Calculated properties

Formula & Symmetry & System & Theory & Remark & Formation energy [eV] \\
\hline
SnPbS$_2$ & R$\bar{3}$m, rhombohedral & neutral Sn vacancy, 28-site supercell, all Δμ = 0 relative to the elemental phases & GGA-PBE & - & 1.2 \\
TiSiC$_2$ & R3m, rhombohedral & neutral C vacancy (next to 3 Si and 1 Ti), -1% biaxial strain in the (0001) plane of the ordered structure, 64-atom supercell, referenced to the pure elements & GGA-PBEsol & doubtful & 2.1 \\